Calculations on the aqueous cleavage of the Ge-O bond of Ge(OH)3-OSiH3 (a cluster model of SiGe's oxide) by acetic acid (3 further explicit waters, etchant at 1 mol/L, associative path) with r2SCAN-D4/SMD//B3LYP-D4 (remark: this method missed its lab check; in ωB97M-V/SMD it lies below a neighboring minimum, so is no barrier from that side) yield an activation free energy ΔG‡ from the isolated reactants to TS1 at 25 °C (H transfer with formation of the Ge-O bond) of 23.6 kJ/mol. With LC-ωPBE-D3(BJ)/SMD//B3LYP-D4, we obtain for the aqueous cleavage of the Si-O bond of Si-OH at a corner of the cube Si8O12, whose other corners bear H (a cluster model of SiO2) by HF (3 additional explicit water molecules, 1 M etchant, associative mechanism) (remark: this method missed its lab check; in ωB97M-V/SMD it lies below a neighboring minimum, so is no barrier from that side) an activation free energy ΔG‡ from the isolated reactants to TS1 at 25 °C (H transfer with formation of the Si-F bond) of 29.3 kJ/mol. Calculations on In–N bond cleavage in InCl2(H2O)-NH2 (a cluster model of InN) by HBr in aqueous solution (pathway with the new ligand coordinating to the metal first, 3 additional explicit waters, preformed etchant complex at 1 mol/L) with ωB97M-V/SMD//B3LYP-D4 (remark: this method missed its lab check; the vibrations don't confirm a saddle; includes the metal's uptake of water; the metal may hold too few waters) yield a Gibbs energy of activation Δ‡G for TS1 measured from the isolated reactants (formation of the In-Br bond, 25 °C) of -32.3 kJ/mol. With PBE0-D3(BJ)/SMD//B3LYP-D4, we obtain for the aqueous cleavage of the Si-N bond of SiF3-N(SiH3)2 (a cluster model of silicon nitride) by HF2⁻ with NH4⁺ (3 further explicit waters, etchant at 1 mol/L, its parts already together, associative path) (remark: this method missed its lab check; in ωB97M-V/SMD it lies below a neighboring minimum, so is no barrier from that side) a Gibbs energy of activation Δ‡G for TS1 measured from the isolated reactants (formation of the Si-F bond, 25 °C) of 36.5 kJ/mol. Calculations on Si(OH)3-OGe(OH)3 + H2O (aqueous Si–O cleavage, SiGe oxide cluster model) (neat H₂O, associative path, 3 added explicit H₂O) with ωB97M-V/C-PCM//B3LYP-D4 (remark: this method missed its lab check; in ωB97M-V/SMD it lies below a neighboring minimum, so is no barrier from that side) yield a Gibbs energy of activation Δ‡G for TS1 measured from the isolated reactants (formation of the Si-O bond, 25 °C) of 49.6 kJ/mol, a Gibbs free energy change at 25 °C from the isolated reactants to the third transition state (transfer of hydrogen) of 65.9 kJ/mol and a fourth transition-state free energy with respect to infinitely separated reactants (silicon–oxygen bond cleavage, 25 °C) of 57.7 kJ/mol. Calculations on aqueous-phase scission of the germanium–oxygen bond in GeCl2(OH)-OGeH3 (a molecular model for GeO2) by H2O2 (whose oxygen–oxygen bond stays intact) (3 additional explicit water molecules, 1 M etchant, associative mechanism) with PBE0-D3(BJ)/SMD//B3LYP-D4 (remark: this method missed its lab check; in ωB97M-V/SMD it lies below a neighboring minimum, so is no barrier from that side) yield an activation free energy ΔG‡ from the isolated reactants to TS1 at 25 °C (H transfer with formation of the Ge-O bond) of 34.1 kJ/mol and a ΔG‡(TS2, H transfer) measured from the separated reactants at 25 °C of 37.0 kJ/mol. Calculations on F⁻-induced scission of the Ge-H bond of Ge(GeH3)2(OH)-H (a Ge model cluster) in water (microsolvated by 3 additional H2O, c(etchant) = 1 mol/L, direct path without an adduct) with ωB97M-V/SMD//B3LYP-D4 (remark: this method missed its lab check; no saddle was found, so a constrained structure stands in for it) yield a TS1 Gibbs energy minus the sum of the isolated reactant Gibbs energies (Ge-F formation, Ge-H scission, T = 25 °C) of 145.5 kJ/mol. With ωB97M-V/C-PCM//B3LYP-D4, we obtain for the scission of the Si–Si bond in the Si native oxide model cluster SiH(OSiH3)2-SiH3 by aqueous OH⁻ (3 additional explicit water molecules, 1 M etchant, associative mechanism) (remark: this method missed its lab check; in ωB97M-V/SMD it lies below a neighboring minimum, so is no barrier from that side) an activation free energy ΔG‡ from the isolated reactants to TS1 at 25 °C (H transfer with formation of the Si-O bond) of 34.1 kJ/mol and a Gibbs free energy change at 25 °C from the isolated reactants to the third transition state (transfer of hydrogen) of -25.9 kJ/mol. Calculations on water attack facilitated by H3PO4(aq) on the SiN_x model cluster SiF3-NH2 with rupture of the Si–N bond (3 additional explicit water molecules, 1 M etchant, associative mechanism) with LC-ωPBE-D3(BJ)/SMD//B3LYP-D4 (remark: this method missed its lab check; no saddle was found, so a constrained structure stands in for it) yield a Gibbs energy of activation Δ‡G for TS1 measured from the isolated reactants (formation of the Si-O bond, 25 °C) of 36.5 kJ/mol. With LC-ωPBE-D3(BJ)/SMD//B3LYP-D4, we obtain for Si–Si bond cleavage by water in the Si cluster model Si(SiH3)2F-SiH3 in the aqueous phase (neat H₂O, associative path, 3 added explicit H₂O) (remark: this method missed its lab check; in ωB97M-V/SMD it lies below a neighboring minimum, so is no barrier from that side) a ΔG_TS1 vs. isolated reactants (Si–O bond making plus 2 H transfers, T = 25 °C) of 68.0 kJ/mol. Calculations on the aqueous oxidation of the Si-Si bond of SiH(SiH3)F-SiH3 (a cluster model of silicon) by H2O2 (3 further explicit waters, etchant at 1 mol/L, multistep oxidation) with PBE0-D3(BJ)/SMD//B3LYP-D4 (remark: this method missed its lab check; in ωB97M-V/SMD it lies below a neighboring minimum, so is no barrier from that side) yield an activation free energy ΔG‡ from the isolated reactants to TS1 at 25 °C (H transfer with formation of the Si-O bond) of 37.8 kJ/mol. Calculations on the aqueous cleavage of the Si-Si bond of SiH(NH2)2-SiH3 (a cluster model of silicon-rich nitride) by HF2⁻ (3 further explicit waters, etchant at 1 mol/L, associative path) with ωB97M-V/SMD//B3LYP-D4 (remark: this method missed its lab check; in ωB97M-V/SMD it lies below a neighboring minimum, so is no barrier from that side) yield a Gibbs energy of activation Δ‡G for TS1 measured from the isolated reactants (formation of the Si-F bond, 25 °C) of 31.5 kJ/mol. With ωB97M-V/SMD//B3LYP-D4, we obtain for the aqueous cleavage of the Ge-Ge bond of GeH(GeH3)2-GeH3 (a cluster model of germanium) by OH⁻ (3 further explicit waters, etchant at 1 mol/L, direct path with no adduct) (remark: this method missed its lab check; no saddle was found, so a constrained structure stands in for it; in ωB97M-V/SMD it lies below a neighboring minimum, so is no barrier from that side) a ΔG(TS1) vs. separated reactants (Ge-O forms, Ge-Ge breaks, 25 °C) of 85.5 kJ/mol. Calculations on H3O⁺-assisted hydrolysis of Si(OH)3–OSi(OH)3 (a cluster mimicking SiO2) at the Si–O bond in water (1 further explicit water, etchant at 1 mol/L, associative path) with PBE0-D3(BJ)/SMD//B3LYP-D4 (remark: this method missed its lab check; in ωB97M-V/SMD it lies below a neighboring minimum, so is no barrier from that side; with so few waters the separated reactants lie too high, so the etchant seems too reactive) yield an activation free energy ΔG‡ from the isolated reactants to TS1 at 25 °C (H transfer with formation of the Si-O bond) of 74.7 kJ/mol. With ωB97M-V/C-PCM//B3LYP-D4, we obtain for the aqueous cleavage of the Ge-Ge bond of GeHF2-GeH3 (a cluster model of germanium) by HF2⁻ (3 further explicit waters, etchant at 1 mol/L, associative path) (remark: this method missed its lab check; no saddle was found, so a constrained structure stands in for it) an activation free energy ΔG‡ from the isolated reactants to TS1 at 25 °C (H transfer with formation of the Ge-F bond) of 33.5 kJ/mol. Calculations on the aqueous cleavage of the Si-C bond of Si(OH)F2-CH3 (a cluster model of a low-k organosilicate) by acid hydrolysis with H3O⁺ (3 further explicit waters, etchant at 1 mol/L, associative path) with LC-ωPBE-D3(BJ)/SMD//B3LYP-D4 (remark: this method missed its lab check; in ωB97M-V/SMD it lies below a neighboring minimum, so is no barrier from that side; probably too high, as the hydronium must stay beside the bond) yield an activation free energy ΔG‡ from the isolated reactants to TS1 at 25 °C (H transfer with formation of the Si-O bond) of 68.8 kJ/mol. With PBE0-D3(BJ)/SMD//B3LYP-D4, we obtain for the aqueous-phase reaction of HCl with Si(SiH3)F2-SiH3 (Si cluster model) that breaks the Si-Si bond (associative reaction path, 1 M etchant as a preformed complex, 3 added explicit waters) (remark: this method missed its lab check; in ωB97M-V/SMD it lies below a neighboring minimum, so is no barrier from that side) an activation free energy ΔG‡ from the isolated reactants to TS1 at 25 °C (H transfer with formation of the Si-Cl bond) of 23.1 kJ/mol. Calculations on H3O⁺-mediated Si–N hydrolysis in the SiN_x cluster model Si(NHSiH3)2(NH2)-NH2 in aqueous acid (3 additional explicit water molecules, 1 M etchant, associative mechanism) with DLPNO-CCSD(T)/CBS//B3LYP-D4 plus ωB97M-V/SMD solvation (remark: this method missed its lab check; the vibrations don't confirm a saddle) yield a Gibbs energy of activation Δ‡G for TS1 measured from the isolated reactants (formation of the Si-O bond, 25 °C) of 9.0 kJ/mol. Calculations on the cleavage of the Si–F bond in the Si(SiH3)3–F cluster model of halogen-etched silicon by OH⁻ in aqueous solution (4 additional explicit water molecules, 1 M etchant, associative mechanism) with ωB97M-V/SMD//B3LYP-D4 (remark: this method missed its lab check; in ωB97M-V/SMD it lies below a neighboring minimum, so is no barrier from that side) yield an activation free energy ΔG‡ from the isolated reactants to TS1 at 25 °C (H transfer with formation of the Si-O bond) of 13.6 kJ/mol. Calculations on the aqueous cleavage of the Si-N bond of Si(SiH3)(NH2)2-NHSiH3 (a cluster model of silicon-rich nitride) by HF (3 additional explicit water molecules, 1 M etchant, associative mechanism) with ωB97M-V/C-PCM//B3LYP-D4 (remark: this method missed its lab check; in ωB97M-V/SMD it lies below a neighboring minimum, so is no barrier from that side) yield a Gibbs energy of activation Δ‡G for TS1 measured from the isolated reactants (formation of the Si-F bond, 25 °C) of 13.2 kJ/mol, a Gibbs energy ΔG at 25 °C of transition state 2 (2 hydrogen transfers) referenced to infinitely separated reactants of 5.7 kJ/mol, a TS4 Gibbs energy ΔG referenced to the separate reactants at 25 °C (transfer of hydrogen) of -11.1 kJ/mol and a free-energy change at 25 °C on going from the separated reactants to the sixth transition state (cleavage of the Si-N bond) of -12.8 kJ/mol. With ωB97M-V/C-PCM//B3LYP-D4, we obtain for the aqueous oxidation of the Si-Si bond of SiH2(OH)-SiH(SiH3)2 (a cluster model of silicon) by H2O2 (3 further explicit waters, etchant at 1 mol/L, multistep oxidation) (remark: this method missed its lab check; in ωB97M-V/SMD it lies below a neighboring minimum, so is no barrier from that side) an activation free energy ΔG‡ from the isolated reactants to TS1 at 25 °C (H transfer with formation of the Si-O bond) of 71.6 kJ/mol. With ωB97M-V/SMD//B3LYP-D4, we obtain for F⁻-promoted Si–O bond hydrolysis of the SiO2 cluster model SiF3-OSiH3 in water (3 additional explicit water molecules, 1 M etchant, associative mechanism) (remark: this method missed its lab check; no saddle was found, so a constrained structure stands in for it; in ωB97M-V/SMD it lies below a neighboring minimum, so is no barrier from that side) a Gibbs energy of activation Δ‡G for TS1 measured from the isolated reactants (formation of the Si-F bond, 25 °C) of 16.9 kJ/mol. Calculations on Si–O bond cleavage in SiF3-OSi(OH)F2 (a cluster model of SiO2) by H3PO4 in aqueous solution (3 additional explicit water molecules, 1 M etchant, associative mechanism) with PBE0-D3(BJ)/SMD//B3LYP-D4 (remark: this method missed its lab check; the vibrations don't confirm a saddle) yield an activation free energy ΔG‡ from the isolated reactants to TS1 at 25 °C (H transfer with formation of the Si-O bond) of 26.5 kJ/mol. Calculations on Si–C bond cleavage by aqueous HF2⁻ in the low-k organosilicate cluster model SiF3-CH3 (no further explicit waters, etchant at 1 mol/L, associative path) with PBE0-D3(BJ)/SMD//B3LYP-D4 (remark: this method missed its lab check; no saddle was found, so a constrained structure stands in for it; in ωB97M-V/SMD it lies below a neighboring minimum, so is no barrier from that side; with so few waters the separated reactants lie too high, so the etchant seems too reactive) yield a Gibbs energy of activation Δ‡G for TS1 measured from the isolated reactants (formation of the Si-F bond, 25 °C) of 25.9 kJ/mol.